Computed values

compound & system & theory & remark & result \\
\hline
a-InZnO (In:Zn = 1:3) & O atom (bonded to 2 In and 2 Zn at 1.98 to 2.29 Å), defect-free, quenched sample 4 & r²SCAN with semicore states & such values missed their lab check; a learned potential made the glass & oxygen-17 quadrupolar coupling C_Q 2.99 MHz \\
bare Cu(111) & one impact of a neutral 15 eV Ar atom, incident along the normal, aimed at a point 0.1 Å from the middle of the widest gap between the top atoms, on a line that passes 1.36 Å from Cu at the top and 1.47 Å from Cu at the top, slab at 0 K, at the moment of the greatest force on the projectile & r2SCAN meta-GGA & not checked against measurements; one trajectory, not a mean & potential energy change ΔE_pot from the resting slab and far-off projectile 9.30 eV \\
B at the (10-11)[1-210] symmetric tilt grain boundary of hcp Ru & one solute atom per 0.66 nm² & DFT (PBEsol) & the same calculation in r2SCAN missed its lab check & segregation energy from interstitial solution in bulk ruthenium to the energetically most favourable site (negative if bound) -0.54 eV \\
clean α-Al₂O₃(0001) surface & ordered monolayer of the carboxylic acid C19H38O2 (R-COOH → RCOO* + H*, R = octadecyl, H* on a surface anion), 2.56 molecules per nm², 1 per cell & rev-vdW-DF2 & this kind of calculation missed its lab check; such changes were mostly too negative; a surface atom has sunk, which raises the work function, and another form may be as low & coating-induced work function change Δφ from the vacuum level shift under flat-band conditions 0.79 eV \\
zincite (zinc(II) oxide) & Pb on the Zn site (PbZn), charge +2, atom: Zn with 4 O at 1.93 to 2.07 Å, 3.3 Å from the defect & r²SCAN ΔSCF & such values missed their lab check, which had only other elements & EB(Zn 2p) − EB(Zn 2p, perfect crystal) 0.96 eV; initial-state contribution to the Zn 2p core-level shift relative to the perfect crystal 1.05 eV; final-state contribution to the Zn 2p core-level shift relative to the perfect crystal -0.09 eV \\
RuO₄ adsorbed on a bare NiSi(010) slab, Pnma convention with the shortest lattice constant along b & coverage 0.89 per nm², intact & r²SCAN+rVV10 & partly dissociated, with a bond stretched by over 18%; the thin slab distorts; the surface is metastable, as it has a lower form; at best metastable, as a reacted form is lower in r2SCAN+rVV10 & Bader net charge on the adsorbed molecule or its fragments -3.52 e; adsorbate-induced work-function shift, Δφ 0.82 eV; modulus of the adsorbate's Hirshfeld-projected spin magnetic moment 0.99 μ_B \\
AlCl₃ on the 2×1 reconstructed Si(100) surface terminated by one Cl per dimer atom & coverage 0.85 per nm², intact & ωB97M-V//r²SCAN+rVV10 & not checked against measurements & Ead referenced to 0.5 Al₂Cl₆ 0.18 eV \\
polar orthorhombic Hf₀.₅Zr₀.₅O₂ (space group Pca2_1) with 6.25% of the cations replaced by Ca and 12.5% by Nb & stress-free, one quasi-random Hf13Zr13Nb4Ca2O64 cell, single domain, axis 1 the long one and 3 along the polarization as counted from fluorite & r²SCAN+rVV10 & not checked against measurements & elastic constant C11 357 GPa; elastic constant C22 374 GPa; elastic constant C33 359 GPa; elastic constant C23 123 GPa; elastic constant C13 104 GPa; elastic constant C12 137 GPa \\
V_O–2H complex near the interface of a-Al₂O₃ on a-SiO₂ & 2.1 Å into the amorphous Al2O3 from interface 1 & HSE06 hybrid DFT & one site in one model; an unsure charge correction; a lower structure may be missing; the passivant doesn't stay bonded at the defect; not checked against measurements & energy gained by binding 2 separate interstitial H atoms from 2.1 Å into a-Al₂O₃ (positive if bound), EF at the top of the a-Al₂O₃ valence band -0.83 eV \\
a-InGaZnO (In:Ga:Zn = 1:1:2) with one O atom replaced by F & - & DD-PBE0 & a learned potential made the glass; not checked against measurements; some of its traps are shallow in r2SCAN, and may ionise in a larger cell & standard deviation of the (+1/-1) charge transition level over sites 0.32 eV \\
amorphous InGaZnO4 & O atom (neighbours Zn at 1.91 Å (which has 4 O), Zn at 2.06 Å (5 O), In at 2.15 Å (5 O), In at 2.35 Å (6 O); 1.79 Å from the defect) at an O vacancy (charge +2; the missing O was bonded to 1 In, 1 Ga and 1 Zn; nearest metals In at 2.1 Å, Ga at 2.3 Å, Zn at 2.4 Å, In at 3.0 Å and In at 3.4 Å) & r²SCAN with half a core hole & such values missed their lab check; a learned potential made the glass & chemical shift of the O K absorption edge onset vs. the same atom with the defect absent -0.25 eV; O K-edge XAS centroid shift vs. the same atom in the defect-free structure -0.36 eV \\
gas-phase reaction Co(dmap)2 → Co(dmap) + dmap & dmap: 1-dimethylamino-2-propoxo & PBE0-D3(BJ) & not checked against measurements & reaction enthalpy for bond cleavage at 298 K 446.8 kJ/mol; ΔS of reaction at T = 298 K and p = 1 bar 247 J/(mol K) \\
Nb(CO)₄* → Nb(CO)₃* + CO* on Si-terminated NbSi₂(10-12) & - & harmonic transition-state theory on optB88-vdW//rev-vdW-DF2 & the same calculation in rev-vdW-DF2 missed its lab check on barriers; the surface itself rearranges & base-10 logarithm of the forward reaction rate constant in s⁻¹ at 200 °C 7.1; base-10 logarithm of the forward reaction rate constant in s⁻¹ at 300 °C 8.3; base-10 logarithm of the forward reaction rate constant in s⁻¹ at 400 °C 9.2 \\
otherwise clean GaN(10-10) surface & reaction CH3* + H* → CH4(g) (recombinative desorption) at two top atoms that surface each other across a trough (Ga-CH3 and N-H), 1.32 nm² cell & transition-state theory on RPBE//r²SCAN+rVV10 & r2SCAN+rVV10 missed its lab check on barriers & decadic logarithm of the kinetic constant for passing over the barrier, k in s⁻¹, at 700 °C 5.9; decadic logarithm of the kinetic constant for passing over the barrier, k in s⁻¹, at 900 °C 7.1; decadic logarithm of the kinetic constant for passing over the barrier, k in s⁻¹, at 1100 °C 8.0 \\
amorphous In-Ga-Zn oxide (In:Ga:Zn = 3:2:1) & O atom (bonded to 2 Ga and 1 Zn; 3.37 Å from the defect) at an O vacancy holding one H (charge +1; as H on metal; the missing O was bonded to 2 In and 2 Ga; nearest metals In at 2.0 Å, Ga at 2.3 Å, In at 2.3 Å, Ga at 2.4 Å and In at 2.9 Å) & LAK on r²SCAN geometries & such values missed their lab check; a learned potential made the glass; the sign means little, as η is near 1 & oxygen-17 quadrupolar coupling C_Q 3.81 MHz \\
an O vacancy near the interface of SiO2 on Si3N4 & 4.1 Å into the amorphous SiO2 from interface 2, at a site bonded to 2 Si & HSE06 hybrid DFT & one site in one model; includes a wider rearrangement of the stack; not converged with the cell's size; this method missed its lab check & (-1/-2) charge transition level above the VBM of amorphous Si₃N₄ 2.18 eV; conduction band minimum of amorphous Si₃N₄ minus the (-1/-2) charge transition level 2.26 eV; (-1/-2) charge transition level above the VBM of amorphous SiO₂ 4.54 eV; conduction band minimum of amorphous SiO₂ minus the (-1/-2) charge transition level 2.94 eV \\
isolated neutral C–In atom pair & lowest electronic state found, the interaction energy over the bare nuclei's repulsion & scalar-relativistic r²SCAN & not checked against measurements & interatomic screening function at 0.15 Å separation 0.343; interatomic screening function at 0.2 Å separation 0.268; interatomic screening function at 0.25 Å separation 0.210; interatomic screening function at 0.3 Å separation 0.165; interatomic screening function at 0.35 Å separation 0.132; interatomic screening function at 0.4 Å separation 0.108 \\
monoclinic P21/c ZrO₂ doped with 3.12% Ge on the cation sites & stress-free, one quasi-random Zr31GeO64 cell & r²SCAN+rVV10 & - & average Bader charge of Ge 2.51 e; average Bader charge of Zr 2.68 e; average Bader charge of O -1.34 e \\
SiMe4 adsorbed on 4H-SiC(0001), with one OH on each top Si atom & coverage 1.02 per nm², intact & RPBE-D3//r²SCAN+rVV10 & not checked against measurements; an idealized termination & binding energy to the surface (negative if bound) -0.37 eV \\
amorphous Si₃N₄ with 4.3 NH₂ and 4.3 NH per 100 Å² of surface & reaction [C2F3O2]* + HfCp(NMe2)3 → NMe2* + [C2F3O2]Hf(C5H5)(NMe2)2 (HfCp(NMe2)3 = (cyclopentadienyl)tris(dimethylamido)hafnium) at a full inhibitor layer of CF3COOH (bound by CF3COOH + NH2* → C2O2F3* + NH3; 3.4 per nm²), less one molecule per cell,, 1.16 nm² cell, gas at 10 Pa & transition-state theory on optB88-vdW//r²SCAN+rVV10 & not checked against measurements; a higher saddle may lie on the way; an unconfirmed saddle; its edge-sharing tetrahedra may be unusually reactive; one patch of a glass that a learned potential made; the slab has a lower form; with estimated vibrations & log10[k(250 °C)/s⁻¹] for the adsorbed precursor state reacting -23.9 \\
amorphous 2:2:1 indium-gallium-zinc oxide & O atom (neighbours Ga at 1.81 Å (which has 4 O), In at 2.01 Å (5 O), Zn at 2.07 Å (4 O)), defect-free, quenched sample 4 & LAK ΔSCF on r²SCAN geometries & not checked against measurements; a learned potential made the glass & core-electron binding energy shift ΔCEBE of O 1s from the O mean in the defect-free film -0.11 eV \\
amorphous In-Ga-Zn oxide (In:Ga:Zn = 2:1:1) & O atom (bonded to 1 In and 2 Ga; 2.65 Å from the defect) at an O vacancy holding two H (charge 0; as two H on metals; the missing O was bonded to 1 In, 1 Ga and 2 Zn; nearest metals In at 1.9 Å, Ga at 2.0 Å, Zn at 2.1 Å, Zn at 2.2 Å and Zn at 3.6 Å) & r2SCAN meta-GGA & such values missed their lab check; a learned potential made the glass; the sign means little, as η is near 1 & oxygen-17 quadrupolar coupling C_Q 4.43 MHz; ηQ 0.90 \\
NF3 adsorbed on fluorinated monoclinic HfO2(001), with 7.6 bridging F per nm² & coverage 0.95 per nm², intact & r²SCAN+rVV10 & one of several forms of this termination; the surface is metastable, as it has a lower form; at best metastable, as a reacted form is lower in r2SCAN+rVV10 & surface deformation energy 0.03 eV; distortion energy of the adsorbate, E_dist,ads 0.02 eV; E_int between the deformed adsorbate and surface -0.60 eV; nonlocal dispersion contribution to the adsorption energy -0.23 eV; change in zero-point energy upon adsorption 0.05 eV; highest-frequency harmonic mode of the adsorbate 1085 cm⁻¹ \\
the gas-phase dissociative electron attachment e⁻ + Mo(O)Me → MoO + CH3⁻ & - & PBE0-D3(BJ)//ωB97X-D3(BJ) & not checked against measurements & thermochemical threshold Eth(0 K) 2.87 eV \\